HSE06 on r2SCAN geometries predicts that an O atom (neighbours Ga at 1.84 Å (which has 4 O), Ga at 1.89 Å (3 O), Ga at 2.13 Å (4 O); 2.36 Å from the defect) at an O vacancy holding one H (charge 0; as H on metal; the missing O was bonded to 3 Ga; nearest metals Ga at 1.6 Å, Ga at 1.9 Å, Ga at 2.3 Å, Ga at 3.4 Å and Ga at 3.6 Å) in amorphous ternary oxide containing indium and gallium in a mole ratio of 1 to 5 (remark: a learned potential made the glass; this form is never the stable one in HSE06) has a s-orbital spin population in the atom's PAW sphere of 0.005 electrons and a p-orbital spin population in the atom's PAW sphere of 0.055 electrons.
r2SCAN+rVV10 predicts that a surface Ir atom (bonded to 9 Ir, and to Cl of the adsorbate; level with the adsorbate-free surface's top heavy atom; one of 4 alike) beside the adsorbed product of the step TaCl5 → TaCl4* + Cl* on bare Ir(111) surface (coverage = 0.98/nm2) (remark: the product may have lower forms) has a min. Ir-Ir bond distance of 2.63 Å, a longest Ir–Ir bond length of 2.78 Å and an Ir–Cl(ads) bond length of 2.50 Å.
DFT-r2SCAN predicts that Ta_Si–V_Si defect complex in hexagonal tantalum disilicide (TaSi₂) in P6₂22, #180 (remark: this method missed its lab check on diffusion in compounds) has a migration barrier in the basal plane of 2.49 eV, a sum of defect formation energy and basal-plane migration barrier, stoichiometric crystal at 300 °C of 6.44 eV, a migration energy along the c axis of 1.68 eV and an Ea of diffusion along [001], formation energy included, stoichiometric material at 300 °C of 5.63 eV.
rev-vdW-DF2 gives the reaction Al(CH2CHCH2)(CH3)* → Al(CH2CHCH2)* + CH3* on Al/Co-terminated CoAl(110) an Al-C bond length in the transition state (breaking bond) of 2.25 Å, an imaginary frequency of the transition state (magnitude, rigid slab) of 135 1/cm, a net adsorbate charge at the transition state from Bader analysis of -0.19 e and a zero-point energy contribution to the forward activation barrier of -0.09 eV.